## Fe5Pt3Ni2 [No. 123], palladium atom occupying a nickel lattice site (PdNi), doped with 25% palladium
r2SCAN results
density of states within about 0.4 eV of the Fermi level: 0.659 states/eV per atom
spin polarisation near the Fermi level: -55.92 %
net spin moment of the cell: 35.62 μB
largest spin moment on one atom: 3.251 μB

## (11-20) Pt2AgB surface [No. 160], 6.0 Å slab
r2SCAN results
mean distance to the nearest neighbour: 2.224 Å
distance between the film's outermost nuclei: 4.832 Å
shortest distance between two atoms: 1.992 Å

## K2TlSbCl6 [No. 146]
HSE06 results
computed widest gap near the Fermi level: 3.195 eV
computed gap between filled and empty levels: 3.195 eV

## Rh5Zn4Si [No. 123]
r2SCAN+SOC results
remark: doubtful: it includes the strain energy of another functional's geometry
formation energy: -0.56 eV per atom